LuHfNi4 (F-43m) by r2SCAN meta-GGA -> formation energy per atom -0.44 eV per atom